DFT results

| formula | symmetry | functional | remark | result |
|---|---|---|---|---|
| AgAs2O6 | C2/m | r²SCAN | - | mean atomic spin moment of silver including its induced spin density 1 μB |
| BCsFeO11P3 | Pnma | r²SCAN+U | - | mean atomic spin moment of iron including its induced spin density 5 μB |
| NiScGaO4 | Imma | r²SCAN+U | - | mean atomic spin moment of nickel including its induced spin density 2 μB |
| GdINa2O6 | P2_1/c | r²SCAN | - | mean atomic spin moment of gadolinium including its induced spin density 7 μB |
| CoGa2Na2O6 | C2/m | r²SCAN+U | - | mean atomic spin moment of cobalt including its induced spin density 1 μB |
| O6SrTeV | P-31c | r²SCAN | - | mean atomic spin moment of vanadium including its induced spin density 1 μB |
| F11Os2Sr | I4/mcm | r²SCAN | - | mean atomic spin moment of osmium including its induced spin density 2.5 μB |
| CCo2GaLa2 | Immm | r²SCAN | With all its spins parallel, the crystal lies 14 meV per spin above this order in r2SCAN, which is far less than in the model. So its spins don't follow the model, and none of these values can be relied on | mean atomic spin moment of cobalt including its induced spin density 0.44 μB |